Simulation summary

Crystal & System & Method & Remark & Result \\
\hline
amorphous oxide with a metal composition of In:Ga:Zn = 3:1:1 & O atom (neighbours Ga at 1.90 Å (which has 4 O), In at 2.27 Å (6 O), In at 2.37 Å (4 O), In at 2.40 Å (5 O); 3.03 Å from the defect) at an O vacancy (charge +1; the missing O was bonded to 3 In and 1 Ga; nearest metals In at 1.9 Å, Ga at 2.0 Å, In at 2.7 Å, In at 2.7 Å and In at 3.6 Å) & LAK on r2SCAN geometries & a learned potential made the glass; this form is never the stable one in HSE06 & s-like net spin within the atom's PAW radius 0.006 electrons; p component of the local spin magnetization in the PAW sphere 0.060 electrons \\
low-density amorphous InGaZnO4 (4.75 g/cm³) & Zn atom (neighbours O at 1.86, 1.95, 2.00 and 2.18 Å; nearest metal Ga at 2.86 Å; 4.53 Å from the defect) at interstitial H (charge 0; as H on metal; nearest metals Zn at 1.6 Å, In at 2.1 Å, Zn at 3.2 Å, In at 3.5 Å and Ga at 3.6 Å) & LAK on r2SCAN geometries & a learned potential made the glass; the structure isn't a minimum in HSE06; this form is never the stable one in HSE06 & s-like net spin within the atom's PAW radius -0.001 electrons; p component of the local spin magnetization in the PAW sphere 0.001 electrons; d-orbital spin population in the atom's PAW sphere 0.011 electrons \\
amorphous In-Ga-O with In:Ga = 1:1 & Ga atom (neighbours O at 1.81, 1.85 and 1.94 Å; nearest metal Ga at 2.97 Å; 1.79 Å from the defect) with the most spin in its sphere at an O vacancy holding two H (charge +1; as H2; the missing O was bonded to 1 In and 2 Ga; nearest metals Ga at 1.8 Å, In at 2.1 Å, Ga at 3.0 Å, Ga at 3.0 Å and Ga at 3.2 Å) & LAK on r2SCAN geometries & a learned potential made the glass; it may ionize in a larger cell; this form is never the stable one in HSE06 & s-like net spin within the atom's PAW radius 0.099 electrons; p component of the local spin magnetization in the PAW sphere 0.091 electrons; d-orbital spin population in the atom's PAW sphere 0.003 electrons \\
amorphous In-Ga-Zn oxide (In:Ga:Zn = 2:1:2) & In atom (neighbours O at 2.08, 2.09, 2.11, 2.28 and 2.31 Å; nearest metal Ga at 3.06 Å; 3.32 Å from the defect) at interstitial H (charge 0; as H on metal; nearest metals Zn at 1.7 Å, Zn at 2.8 Å, Ga at 2.9 Å, In at 3.2 Å and In at 3.3 Å) & LAK on r2SCAN geometries & a learned potential made the glass; the structure isn't a minimum in HSE06; this form is never the stable one in HSE06 & s-like net spin within the atom's PAW radius -0.001 electrons; p component of the local spin magnetization in the PAW sphere -0.001 electrons; d-orbital spin population in the atom's PAW sphere 0.000 electrons \\
amorphous Ga-Zn oxide (Ga:Zn = 5:1) & O atom (neighbours Ga at 1.90 Å (which has 4 O), Ga at 1.90 Å (3 O), Ga at 2.01 Å (5 O); 2.61 Å from the defect) at an O vacancy (charge +1; the missing O was bonded to 1 Ga and 2 Zn; nearest metals Ga at 1.9 Å, Zn at 2.3 Å, Zn at 2.5 Å, Ga at 3.3 Å and Ga at 3.5 Å) & r²SCAN & a learned potential made the glass; this form is never the stable one in HSE06 & s-like net spin within the atom's PAW radius 0.008 electrons; p component of the local spin magnetization in the PAW sphere 0.059 electrons \\
amorphous In-Ga-Zn oxide (In:Ga:Zn = 2:1:1) & In atom (neighbours O at 2.11, 2.13, 2.14, 2.21 and 2.27 Å; nearest metal Ga at 3.29 Å; 4.88 Å from the defect) at an O vacancy (charge +1; the missing O was bonded to 4 In; nearest metals In at 1.9 Å, In at 2.3 Å, In at 2.5 Å, In at 2.7 Å and In at 3.6 Å) & LAK on r2SCAN geometries & a learned potential made the glass; this form is never the stable one in HSE06 & s-like net spin within the atom's PAW radius 0.002 electrons; p component of the local spin magnetization in the PAW sphere 0.001 electrons; d-orbital spin population in the atom's PAW sphere 0.001 electrons \\
amorphous oxide with a metal composition of In:Ga:Zn = 4:1:1 & In atom (neighbours O at 2.12, 2.19, 2.20, 2.28, 2.30 and 2.31 Å; nearest metal Ga at 3.13 Å; 3.01 Å from the defect) at interstitial H (charge 0; as H on metal; nearest metals In at 2.2 Å, In at 2.6 Å, Ga at 2.6 Å, In at 2.7 Å and In at 3.0 Å) & HSE06 on r2SCAN geometries & a learned potential made the glass; the structure isn't a minimum in HSE06; this form is never the stable one in HSE06 & s-like net spin within the atom's PAW radius -0.001 electrons; p component of the local spin magnetization in the PAW sphere -0.001 electrons; d-orbital spin population in the atom's PAW sphere 0.000 electrons \\
amorphous In-Ga-O with In:Ga = 1:5 & Ga atom (neighbours O at 1.83, 1.83, 1.88 and 1.98 Å; nearest metal Ga at 2.81 Å; 2.06 Å from the defect) at an O vacancy (charge +1; the missing O was bonded to 1 In and 2 Ga; nearest metals Ga at 2.1 Å, In at 2.1 Å, Ga at 2.6 Å, Ga at 2.9 Å and Ga at 3.4 Å) & HSE06 on r2SCAN geometries & a learned potential made the glass; it may ionize in a larger cell; this form is never the stable one in HSE06 & s-like net spin within the atom's PAW radius 0.021 electrons; p component of the local spin magnetization in the PAW sphere 0.013 electrons; d-orbital spin population in the atom's PAW sphere 0.006 electrons \\
amorphous In-Ga oxide (In:Ga = 1:2) & In atom (neighbours O at 2.11, 2.16, 2.18, 2.20, 2.24 and 2.28 Å; nearest metal Ga at 2.95 Å; 4.35 Å from the defect) at an O vacancy (charge +1; the missing O was bonded to 3 Ga; nearest metals Ga at 1.8 Å, Ga at 2.3 Å, Ga at 2.7 Å, Ga at 2.9 Å and Ga at 3.0 Å) & HSE06 on r2SCAN geometries & a learned potential made the glass; it may ionize in a larger cell; this form is never the stable one in HSE06 & s-like net spin within the atom's PAW radius 0.003 electrons; p component of the local spin magnetization in the PAW sphere 0.000 electrons; d-orbital spin population in the atom's PAW sphere 0.000 electrons \\
amorphous In-Ga-Zn oxide (In:Ga:Zn = 1:2:1) & Zn atom (neighbours O at 1.87, 1.93 and 1.93 Å; nearest metal Ga at 3.13 Å; 2.02 Å from the defect) at an O vacancy holding two H (charge +1; as H2; the missing O was bonded to 1 In, 1 Ga and 1 Zn; nearest metals Ga at 2.0 Å, Zn at 2.0 Å, In at 2.9 Å, Ga at 3.1 Å and Ga at 3.2 Å) & r²SCAN & a learned potential made the glass; this form is never the stable one in HSE06 & s-like net spin within the atom's PAW radius 0.018 electrons; p component of the local spin magnetization in the PAW sphere 0.027 electrons; d-orbital spin population in the atom's PAW sphere 0.012 electrons \\
amorphous Ga-Zn-O with Ga:Zn = 1:1 & Zn atom (neighbours O at 1.90, 1.91, 2.05 and 2.07 Å; nearest metal Ga at 2.81 Å; 2.26 Å from the defect) at an O vacancy (charge +1; the missing O was bonded to 1 Ga and 2 Zn; nearest metals Ga at 1.6 Å, Zn at 1.8 Å, Zn at 2.3 Å, Ga at 3.1 Å and Ga at 3.5 Å) & r²SCAN & a learned potential made the glass; this form is never the stable one in HSE06 & s-like net spin within the atom's PAW radius -0.003 electrons; p component of the local spin magnetization in the PAW sphere -0.002 electrons; d-orbital spin population in the atom's PAW sphere 0.009 electrons \\
amorphous Ga2O3 & O atom (neighbours Ga at 1.83 Å (which has 4 O), Ga at 1.92 Å (3 O), Ga at 1.94 Å (4 O); 2.78 Å from the defect) at an O vacancy holding one H (charge 0; as H on metal; the missing O was bonded to 3 Ga; nearest metals Ga at 1.8 Å, Ga at 1.9 Å, Ga at 2.1 Å, Ga at 3.1 Å and Ga at 3.3 Å) & HSE06 on r2SCAN geometries & a learned potential made the glass; this form is never the stable one in HSE06 & s-like net spin within the atom's PAW radius 0.005 electrons; p component of the local spin magnetization in the PAW sphere 0.033 electrons \\